Calculated properties

When SnSr3Se (Pm-3m) is calculated with optB86b-vdW, the longitudinal speed of sound in a polycrystal is 3.743 km/s, the transverse speed of sound in a polycrystal is 2.193 km/s and the elastic Debye temperature is 214.6 K.